Calculations on a shorted capacitor of wurtzite GaN (0001) between N-ended HfN(111) electrodes (8 cation planes thick, rock-salt HfN strained to fit the film, abrupt single-domain model) with r²SCAN+rVV10 (remark: not checked against measurements; an electrode reconstructed; sensitive to the k-mesh; a band edge is near the Fermi level in r2SCAN+rVV10, so carriers may spill into the film) yield an out-of-plane electric field in the film (negative if it opposes the polarization) of 2.1 MV/cm.
Calculations on a shorted capacitor of polar (Pca21) Hf0.5Zr0.5O2 (001) between Mo(110) electrodes (8 cation planes thick, ordered alloy, bcc Mo strained to fit the film, abrupt single-domain model, polarization counted from cubic fluorite, with 1/2 H added for each outermost cation at its top interface, polarized toward the top interface) with r²SCAN+rVV10 (remark: not checked against measurements) yield an out-of-plane electric field in the film (negative if it opposes the polarization) of 0.7 MV/cm.
Calculations on a shorted capacitor of tetragonal (P4mm) PbZr0.5Ti0.5O3 (001) between Al(001) electrodes (17 cation planes thick, ending in (Zr,Ti)O2, ordered alloy, fcc Al strained to fit the film, abrupt single-domain model) with TASK on r²SCAN+rVV10 geometries (remark: not checked against measurements; carriers spilled into the film in r2SCAN+rVV10, so barriers and fields reflect a pinned band edge, not the interface) yield an out-of-plane electric field in the film (negative if it opposes the polarization) of 3.3 MV/cm.
With RPBE on r²SCAN+rVV10 geometries, we obtain for a short-circuited thin-film capacitor of (001)-oriented P4mm BaTiO3 contacted by the RuO2 planes of two SrRuO3(001) electrodes (17 cation-containing layers, BaO facing the electrodes, film at -1% equibiaxial strain, cubic SrRuO3 perovskite strained into registry with it, atomically abrupt, monodomain) (remark: not checked against measurements; sensitive to spin; a band edge is near the Fermi level in r2SCAN+rVV10, so carriers may spill into the film) an out-of-plane electric field in the film (negative if it opposes the polarization) of -2.8 MV/cm.
With TASK on r²SCAN+rVV10 geometries, we obtain for a wurtzite-type Al0.67Sc0.33N(0001) capacitor with N-terminated TiN(111) electrodes at zero bias (t_FE = 8 cation layers, ordered alloy (minority-cation zigzag chains), B1-TiN strained to match the FE, single domain, abrupt electrode/FE interfaces) (remark: not checked against measurements; the electrode is strained by up to 5.6%) an out-of-plane electric field in the film (negative if it opposes the polarization) of 0.4 MV/cm.
Calculations on a wurtzite-type AlN(0001) capacitor with O-terminated RuO2(100) electrodes at zero bias (t_FE = 8 cation layers, rutile RuO2 strained to the FE lattice, monodomain) with r²SCAN+rVV10 (remark: not checked against measurements; an electrode reconstructed; an interface reacted) yield an out-of-plane electric field in the film (negative if it opposes the polarization) of -8.5 MV/cm.
Calculations on a shorted PbTiO3-based FeCAP (P4mm phase, (001) orientation) with Ag(001) electrodes (17 cation planes thick, ending in PbO, fcc Ag strained to fit the film, abrupt single-domain model) with r²SCAN+rVV10 (remark: not checked against measurements; the electrode is strained by up to 5.0%; sensitive to the k-mesh; a band edge is near the Fermi level in r2SCAN+rVV10, so carriers may spill into the film) yield an out-of-plane electric field in the film (negative if it opposes the polarization) of -4.4 MV/cm.
With RPBE on r²SCAN+rVV10 geometries, we obtain for the W/o-Hf0.5Zr0.5O2/W stack in short circuit ((001)-oriented Pca2_1 film, (110)-oriented metal) (abrupt single-domain model, ordered alloy of 8 cation layers, bcc W coherently strained to the film, cubic fluorite as the polarization reference, full Y substitution of the terminal cations and 1/2 O vacancies per terminal cation at the top interface, polarized downward) (remark: not checked against measurements) an out-of-plane electric field in the film (negative if it opposes the polarization) of -3.6 MV/cm.
Calculations on the Hf/o-HfO2/Hf stack in short circuit ((001)-oriented Pca2_1 film, (0001)-oriented metal) (abrupt-interface single-domain slab with 8 cation planes, film lattice imposed in plane on hcp Hf, zero of polarization at cubic fluorite) with RPBE on r²SCAN+rVV10 geometries (remark: not checked against measurements; the electrode is strained by up to 5.6%) yield an out-of-plane electric field in the film (negative if it opposes the polarization) of 2.4 MV/cm.
With PBEsol on r²SCAN+rVV10 geometries, we obtain for a shorted capacitor of tetragonal (P4mm) PbTiO3 (001) between TiN(001) electrodes (16 cation planes thick, ending in TiO2 below and PbO above, rock-salt TiN strained to fit the film, abrupt single-domain model, polarized toward the top interface) (remark: not checked against measurements; the electrode is strained by up to 8.1%; sensitive to the k-mesh; carriers spilled into the film in r2SCAN+rVV10, so barriers and fields reflect a pinned band edge, not the interface) an out-of-plane electric field in the film (negative if it opposes the polarization) of -0.6 MV/cm.
Calculations on a short-circuited thin-film capacitor of (001)-oriented P4mm PbTiO3 contacted by the RuO2 planes of two SrRuO3(001) electrodes (t_FE = 13 cation layers, PbO-terminated, cubic perovskite SrRuO3 strained to the FE lattice, sharp interfaces, single domain) with TASK on r²SCAN+rVV10 geometries (remark: not checked against measurements; a band edge is near the Fermi level in r2SCAN+rVV10, so carriers may spill into the film) yield an out-of-plane electric field in the film (negative if it opposes the polarization) of -5.0 MV/cm.
Calculations on a shorted BaTiO3-based FeCAP (P4mm phase, (001) orientation) with V(001) electrodes (16 cation planes thick, ending in TiO2 below and BaO above, bcc V strained to fit the film, abrupt single-domain model, polarized away from the top interface) with RPBE on r²SCAN+rVV10 geometries (remark: not checked against measurements; the electrode is strained by up to 5.9%; carriers spilled into the film in r2SCAN+rVV10, so barriers and fields reflect a pinned band edge, not the interface) yield an out-of-plane electric field in the film (negative if it opposes the polarization) of 1.1 MV/cm.
Calculations on the Ta/o-ZrO2/Ta stack in short circuit ((001)-oriented Pca2_1 film, (110)-oriented metal) (8-cation-plane slab, tantalum in the bcc structure strained in plane to fit the ferroelectric, abrupt interfaces, no domain walls, polarization taken relative to the cubic CaF2-type phase) with LDA on r²SCAN+rVV10 geometries (remark: not checked against measurements) yield an out-of-plane electric field in the film (negative if it opposes the polarization) of 0.9 MV/cm.
With TASK on r²SCAN+rVV10 geometries, we obtain for the short-circuited Ru/wz-AlN/Ru heterostructure with all layers (0001)-oriented (8 cation planes thick, hcp Ru strained to fit the film, abrupt single-domain model) (remark: not checked against measurements; sensitive to the k-mesh) an out-of-plane electric field in the film (negative if it opposes the polarization) of 0.7 MV/cm.
Calculations on a zero-bias junction of FE ZrO2(001) (Pca2_1) with O-terminated RuO2(100) on both sides (8 cation planes thick, rutile RuO2 strained to fit the film, abrupt single-domain model, polarization counted from cubic fluorite, polarity named as it started) with PBEsol on r²SCAN+rVV10 geometries (remark: not checked against measurements; the film's middle turned into the tetragonal phase; an electrode reconstructed; sensitive to spin) yield an out-of-plane electric field in the film (negative if it opposes the polarization) of 0.4 MV/cm.
With PBEsol on r²SCAN+rVV10 geometries, we obtain for a shorted PbTiO3-based FeCAP (P4mm phase, (001) orientation) with Pt(001) electrodes (17 cation planes thick, ending in PbO, fcc Pt strained to fit the film, single domain, with Ba in place of all the outermost cations at its top interface, polarized toward the top interface) (remark: not checked against measurements; carriers spilled into the film in r2SCAN+rVV10, so barriers and fields reflect a pinned band edge, not the interface) an out-of-plane electric field in the film (negative if it opposes the polarization) of -3.4 MV/cm.
Calculations on a short-circuited Ni(110)/wurtzite AlN(0001)/Ni(110) capacitor (8 cation layers, fcc nickel pseudomorphic to the film, single ferroelectric domain, abrupt junctions) with RPBE on r²SCAN+rVV10 geometries (remark: not checked against measurements) yield an out-of-plane electric field in the film (negative if it opposes the polarization) of -3.1 MV/cm.
Calculations on a shorted capacitor of tetragonal (P4mm) PbTiO3 (001) between Ir-ended IrAl(001) electrodes (17 cation planes thick, ending in PbO, CsCl-type IrAl strained to fit the film, abrupt single-domain model) with TASK on r²SCAN+rVV10 geometries (remark: not checked against measurements; the electrode is strained by up to 8.3%; sensitive to the k-mesh) yield an out-of-plane electric field in the film (negative if it opposes the polarization) of -0.3 MV/cm.
Calculations on a zero-bias junction of FE ZrO2(001) (Pca2_1) with N-terminated WN(0001) on both sides (8 cation layers thick, NiAs-type WN strained to match the film, abrupt interfaces, single domain, polarization referenced to cubic fluorite) with r²SCAN+rVV10 (remark: not checked against measurements; the electrode is strained by up to 6.8%; an electrode reconstructed) yield an out-of-plane electric field in the film (negative if it opposes the polarization) of 9.4 MV/cm.
Calculations on a shorted capacitor of monoclinic (P21/c) ZrO2 (001) between Ti-ended TiN(111) electrodes (8 cation planes thick, clamped to the polar phase's lattice, twofold axis a along the polar phase's long axis, rock-salt TiN strained to fit the film, abrupt single-domain model) with PBEsol on r²SCAN+rVV10 geometries (remark: not checked against measurements) yield an out-of-plane electric field in the film (magnitude) of 0.0 MV/cm.
With TASK on r²SCAN+rVV10 geometries, we obtain for a zero-bias junction of FE Hf0.5Zr0.5O2(001) (Pca2_1) with Ti-terminated TiN(111) on both sides (8 cation planes thick, ordered alloy, at -1% biaxial strain, rock-salt TiN strained to fit the film, abrupt single-domain model, polarization counted from cubic fluorite) (remark: not checked against measurements) an out-of-plane electric field in the film (negative if it opposes the polarization) of -0.9 MV/cm.
With LDA on r²SCAN+rVV10 geometries, we obtain for a shorted BaTiO3-based FeCAP (P4mm phase, (001) orientation) with Fe(001) electrodes (abrupt interfaces, bcc Fe metal strained to match a single-domain, TiO2-terminated film of 17 cation planes) (remark: not checked against measurements; carriers spilled into the film in r2SCAN+rVV10, so barriers and fields reflect a pinned band edge, not the interface) an out-of-plane electric field in the film (negative if it opposes the polarization) of -0.9 MV/cm.
Calculations on a short-circuited Mo(110)/wurtzite Al0.67Sc0.33N(0001)/Mo(110) capacitor (8 cation planes thick, ordered alloy with zigzag chains of the rarer cation, bcc Mo strained to fit the film, abrupt single-domain model, with 1 N added for each outermost cation at its top interface, polarized away from the top interface) with LDA on r²SCAN+rVV10 geometries (remark: not checked against measurements; an electrode reconstructed) yield an out-of-plane electric field in the film (negative if it opposes the polarization) of -4.4 MV/cm.
With PBEsol in Quantum ESPRESSO on r²SCAN+rVV10 geometries, we obtain for a wurtzite-type AlN(0001) capacitor with C-terminated TiC(111) electrodes at zero bias (thickness 8 cation planes, B1-TiC strained in plane to the ferroelectric, atomically sharp interfaces, monodomain) (remark: not checked against measurements) an out-of-plane electric field in the film (negative if it opposes the polarization) of 13.9 MV/cm.